Calculated properties

Calculations on decomposition of surface-bound cyclo[CH(SiCl$_2$)CHCHCHCH] to surface cyclopentadienyl and surface SiCl$_2$ on NiSi(111) terminated by both Ni and Si with harmonic transition-state theory on RPBE//rev-vdW-DF2 (remark: the barrier may be too low, as DFT didn't follow the whole path) yield a log10 of the forward rate coefficient in s⁻¹ at 200 °C of 8.4, a log10 of the forward rate coefficient in s⁻¹ at 300 °C of 9.2, a log10 of the forward rate coefficient in s⁻¹ at 400 °C of 9.8 and a log₁₀(k_−1/s⁻¹), reverse step, per site with θ = 1 for each reacting adsorbate, T = 300 °C of 4.3.

Calculations on the reaction Ti(Cp)* → Ti* + (Cp)* on Al-terminated γ-TiAl(110) with harmonic transition-state theory on RPBE//rev-vdW-DF2 yield a log10 of the forward rate coefficient in s⁻¹ at 200 °C of -13.4, a log10 of the forward rate coefficient in s⁻¹ at 300 °C of -8.8, a log10 of the forward rate coefficient in s⁻¹ at 400 °C of -5.6 and a log₁₀(k_−1/s⁻¹), reverse step, per site with θ = 1 for each reacting adsorbate, T = 300 °C of 9.6.

With harmonic transition-state theory on rev-vdW-DF2, we obtain for *SiI$_3$CH$_3$ → *SiI$_2$CH$_3$ + *I on t-MoSi$_2$(112) (tetragonal phase, Si-terminated) (remark: this method missed its lab check on barriers) a log10 of the forward rate coefficient in s⁻¹ at 200 °C of 10.2, a log10 of the forward rate coefficient in s⁻¹ at 300 °C of 10.7, a log10 of the forward rate coefficient in s⁻¹ at 400 °C of 11.1, a log₁₀(k_−1/s⁻¹), reverse step, per site with θ = 1 for each reacting adsorbate, T = 300 °C of -2.3 and a log₁₀ of the surface reaction probability per collision from the gas phase at 300 °C of -0.4.

With harmonic transition-state theory on r²SCAN+rVV10//rev-vdW-DF2, we obtain for the splitting of adsorbed CH$_3$C(CH$_2$)CH$_3$ into adsorbed CH$_3$C(CH$_2$)CH$_2$ and one hydrogen adatom on the nitrogen-terminated (10$\bar{1}$1) plane of epsilon-phase TaN (remark: the same calculation in rev-vdW-DF2 missed its lab check on barriers) a log10 of the forward rate coefficient in s⁻¹ at 200 °C of 6.7, a log10 of the forward rate coefficient in s⁻¹ at 300 °C of 7.8, a log10 of the forward rate coefficient in s⁻¹ at 400 °C of 8.6, a log₁₀(k_−1/s⁻¹), reverse step, per site with θ = 1 for each reacting adsorbate, T = 300 °C of 1.8 and a log₁₀ of the surface reaction probability per collision from the gas phase at 300 °C of 0.0.

Calculations on the reaction Rh(C2H4)2(acac)* → Rh(CH3C(O)CHC(CH2)O)(C2H4)2* + H* on Rh(111) (acac: acetylacetonate) with harmonic transition-state theory on optB88-vdW//rev-vdW-DF2 (remark: the same calculation in rev-vdW-DF2 missed its lab check on barriers; it probably has a faster way to split) yield a log10 of the forward rate coefficient in s⁻¹ at 200 °C of 8.4, a log10 of the forward rate coefficient in s⁻¹ at 300 °C of 9.2, a log10 of the forward rate coefficient in s⁻¹ at 400 °C of 9.8, a log₁₀(k_−1/s⁻¹), reverse step, per site with θ = 1 for each reacting adsorbate, T = 300 °C of 5.4 and a log₁₀ of the surface reaction probability per collision from the gas phase at 300 °C of 0.0.

Calculations on the reaction Co(CH2CHCH2)* → Co* + CH2CHCH2* on Co/Si-terminated CoSi(100) precovered with 8.5 SiCl per nm² (1.17 nm² cell) with harmonic transition-state theory on RPBE//rev-vdW-DF2 (remark: the search may have missed a lower arrangement of the layer; a lower path may have been missed; no saddle, and the path may rise further) yield a log10 of the forward rate coefficient in s⁻¹ at 200 °C of 9.3, a log10 of the forward rate coefficient in s⁻¹ at 300 °C of 10.1 and a log10 of the forward rate coefficient in s⁻¹ at 400 °C of 10.6.

Calculations on the reaction Ir(cod)(Cp)* + O* → Ir(cod)* + cyclo[CH(O)CHCHCHCH]* on Ir(211) (cod: 1,5-cyclooctadiene) with harmonic transition-state theory on r²SCAN+rVV10//rev-vdW-DF2 (remark: the same calculation in rev-vdW-DF2 missed its lab check on barriers; the path may rise further; a much lower path may exist; only an estimate, as no saddle converged) yield a log10 of the forward rate constant in s⁻¹ at 200 °C, per site at unit coverages of -5.1, a log10 of the forward rate constant in s⁻¹ at 300 °C, per site at unit coverages of -2.1, a log10 of the forward rate constant in s⁻¹ at 400 °C, per site at unit coverages of 0.1 and a log₁₀(k_−1/s⁻¹), reverse step, per site with θ = 1 for each reacting adsorbate, T = 300 °C of -28.5.

With harmonic transition-state theory on optB88-vdW//rev-vdW-DF2, we obtain for AlH(CH$_3$O)(a) → AlH(a) + CH$_3$O(a) at the Al-terminated Al$_3$Ta(110) surface (remark: the same calculation in rev-vdW-DF2 missed its lab check on barriers; the saddle has no imaginary mode on a rigid slab) a log10 of the forward rate coefficient in s⁻¹ at 200 °C of 6.2, a log10 of the forward rate coefficient in s⁻¹ at 300 °C of 7.3, a log10 of the forward rate coefficient in s⁻¹ at 400 °C of 8.1 and a log₁₀(k_−1/s⁻¹), reverse step, per site with θ = 1 for each reacting adsorbate, T = 300 °C of 12.7.

Calculations on the reaction CHCHCCH* + O* → CHCCHC* + OH* on the Ru(10$\bar{1}$5) surface with harmonic transition-state theory on r²SCAN+rVV10//rev-vdW-DF2 (remark: the same calculation in rev-vdW-DF2 missed its lab check on barriers) yield a log10 of the forward rate constant in s⁻¹ at 200 °C, per site at unit coverages of -0.7, a log10 of the forward rate constant in s⁻¹ at 300 °C, per site at unit coverages of 1.7, a log10 of the forward rate constant in s⁻¹ at 400 °C, per site at unit coverages of 3.4 and a log₁₀(k_−1/s⁻¹), reverse step, per site with θ = 1 for each reacting adsorbate, T = 300 °C of 3.2.

Calculations on the reaction AlH3(N(CH3)3)* → AlH2(N(CH3)3)* + H* on Al-terminated RuAl(100) precovered with 14.9 Al per nm² (supercell area of 1.07 nm²) with harmonic transition-state theory on r²SCAN+rVV10//rev-vdW-DF2 (remark: the same calculation in rev-vdW-DF2 missed its lab check on clean surfaces' barriers; a bond is so stretched that an adsorbate may be little more than its pieces; an adsorbed state may be short-lived; the layer is metastable; may be too fast, as any rise to the separated fragments isn't counted) yield a log10 of the forward rate coefficient in s⁻¹ at 200 °C of 12.3, a log10 of the forward rate coefficient in s⁻¹ at 300 °C of 12.2 and a log10 of the forward rate coefficient in s⁻¹ at 400 °C of 12.2.

With harmonic transition-state theory on r²SCAN+rVV10//rev-vdW-DF2, we obtain for H atom transfer from adsorbed CH$_2$CHCH to the Al-terminated θ-CuAl$_2$(001) surface, leaving CHCHCH* (remark: the same calculation in rev-vdW-DF2 missed its lab check on barriers) a log10 of the forward rate coefficient in s⁻¹ at 200 °C of 0.1, a log10 of the forward rate coefficient in s⁻¹ at 300 °C of 2.3, a log10 of the forward rate coefficient in s⁻¹ at 400 °C of 3.9 and a log₁₀(k_−1/s⁻¹), reverse step, per site with θ = 1 for each reacting adsorbate, T = 300 °C of 5.6.

Calculations on the reaction CH3C(CH2)N* → CH3CN* + CH2* on Si-terminated CoSi2(111) with harmonic transition-state theory on optB88-vdW//rev-vdW-DF2 (remark: the same calculation in rev-vdW-DF2 missed its lab check on barriers) yield a log10 of the forward rate coefficient in s⁻¹ at 200 °C of -4.2, a log10 of the forward rate coefficient in s⁻¹ at 300 °C of -1.2, a log10 of the forward rate coefficient in s⁻¹ at 400 °C of 1.0 and a log₁₀(k_−1/s⁻¹), reverse step, per site with θ = 1 for each reacting adsorbate, T = 300 °C of 5.0.

Calculations on CHCN* dissociation into CH* and CN* on Mo(110) with harmonic transition-state theory on rev-vdW-DF2 (remark: this method missed its lab check on barriers) yield a log10 of the forward rate coefficient in s⁻¹ at 200 °C of 8.8, a log10 of the forward rate coefficient in s⁻¹ at 300 °C of 9.6, a log10 of the forward rate coefficient in s⁻¹ at 400 °C of 10.2 and a log₁₀(k_−1/s⁻¹), reverse step, per site with θ = 1 for each reacting adsorbate, T = 300 °C of 0.9.

With harmonic transition-state theory on optB88-vdW//rev-vdW-DF2, we obtain for the reaction Al(CH3CH(CH2)CH3)2(acac)* → Al(CH3CH(CH2)CH3)2* + acac* on Al/Ni-terminated NiAl(110) (acac: acetylacetonate) (remark: the same calculation in rev-vdW-DF2 missed its lab check on barriers; only an estimate, as no saddle converged) a log10 of the forward rate coefficient in s⁻¹ at 200 °C of 4.0, a log10 of the forward rate coefficient in s⁻¹ at 300 °C of 5.9, a log10 of the forward rate coefficient in s⁻¹ at 400 °C of 7.3, a log₁₀(k_−1/s⁻¹), reverse step, per site with θ = 1 for each reacting adsorbate, T = 300 °C of 4.7 and a log₁₀ of the surface reaction probability per collision from the gas phase at 300 °C of -4.0.

Calculations on *SiHBr → *SiH + *Br on NbSi$_2$(10$\bar{1}$2) (Si-terminated) with harmonic transition-state theory on rev-vdW-DF2 (remark: this method missed its lab check on barriers; an earlier saddle may be higher) yield a log10 of the forward rate coefficient in s⁻¹ at 200 °C of 8.1, a log10 of the forward rate coefficient in s⁻¹ at 300 °C of 8.9, a log10 of the forward rate coefficient in s⁻¹ at 400 °C of 9.5 and a log₁₀(k_−1/s⁻¹), reverse step, per site with θ = 1 for each reacting adsorbate, T = 300 °C of 3.8.

With harmonic transition-state theory on optB88-vdW//rev-vdW-DF2, we obtain for *CCN → *C2 + *N on Mo$_3$Si(110) (Si-terminated) (remark: the same calculation in rev-vdW-DF2 missed its lab check on barriers) a log10 of the forward rate coefficient in s⁻¹ at 200 °C of 2.0, a log10 of the forward rate coefficient in s⁻¹ at 300 °C of 3.9, a log10 of the forward rate coefficient in s⁻¹ at 400 °C of 5.2 and a log₁₀(k_−1/s⁻¹), reverse step, per site with θ = 1 for each reacting adsorbate, T = 300 °C of 3.1.

With harmonic transition-state theory on RPBE//rev-vdW-DF2, we obtain for the reaction Mo((CH3)3CNH)(NH2)* → Mo((CH3)3CNH)(NH)* + H* on Mo/N-terminated β-Mo2N(001) (remark: the program warned about an electronic state) a log10 of the forward rate coefficient in s⁻¹ at 200 °C of 1.4, a log10 of the forward rate coefficient in s⁻¹ at 300 °C of 3.5 and a log10 of the forward rate coefficient in s⁻¹ at 400 °C of 5.0.

Calculations on the reaction cyclo[C(O)CHCHCHCHCHCHCH]* → cyclo[C(O)CCHCHCHCHCHCH]* + H* on Cu(111) with harmonic transition-state theory on r²SCAN+rVV10//rev-vdW-DF2 (remark: the same calculation in rev-vdW-DF2 missed its lab check on barriers) yield a log10 of the forward rate coefficient in s⁻¹ at 200 °C of -0.6, a log10 of the forward rate coefficient in s⁻¹ at 300 °C of 1.9, a log10 of the forward rate coefficient in s⁻¹ at 400 °C of 3.6 and a log₁₀(k_−1/s⁻¹), reverse step, per site with θ = 1 for each reacting adsorbate, T = 300 °C of 7.7.

Calculations on the reaction CH$_3$* + O* → CH$_2$* + OH* on the Co(0001) surface with harmonic transition-state theory on RPBE//rev-vdW-DF2 yield a log10 of the forward rate constant in s⁻¹ at 200 °C, per site at unit coverages of 0.4, a log10 of the forward rate constant in s⁻¹ at 300 °C, per site at unit coverages of 2.6, a log10 of the forward rate constant in s⁻¹ at 400 °C, per site at unit coverages of 4.2 and a log₁₀(k_−1/s⁻¹), reverse step, per site with θ = 1 for each reacting adsorbate, T = 300 °C of 6.2.

Calculations on the reaction Al(iPr-amd)I2* → Al(iPr-amd)I* + I* on Al/Co-terminated CoAl(110) (iPr-amd: N,N'-diisopropylacetamidinate) with harmonic transition-state theory on optB88-vdW//rev-vdW-DF2 (remark: the same calculation in rev-vdW-DF2 missed its lab check on barriers; an adsorbate has partly split; the program warned about an electronic state) yield a log10 of the forward rate coefficient in s⁻¹ at 200 °C of 11.1, a log10 of the forward rate coefficient in s⁻¹ at 300 °C of 11.4 and a log10 of the forward rate coefficient in s⁻¹ at 400 °C of 11.6.

With harmonic transition-state theory on r²SCAN+rVV10//rev-vdW-DF2, we obtain for the reaction Si(CH3)(OCH(CH2N(CH3)2)(CH3))* → dmap* + SiCH3* on Ni(111) (dmap: 1-dimethylamino-2-propoxide) (remark: the same calculation in rev-vdW-DF2 missed its lab check on barriers) a log10 of the forward rate coefficient in s⁻¹ at 200 °C of 5.3, a log10 of the forward rate coefficient in s⁻¹ at 300 °C of 6.7, a log10 of the forward rate coefficient in s⁻¹ at 400 °C of 7.6 and a log₁₀(k_−1/s⁻¹), reverse step, per site with θ = 1 for each reacting adsorbate, T = 300 °C of 4.5.